| Crystal | Space group | Theory | Volume per atom [Å³ per atom] |
|---|---|---|---|
| Pd₆GeSi₂ | No. 189 | DFT (PBEsol) | 14.2 |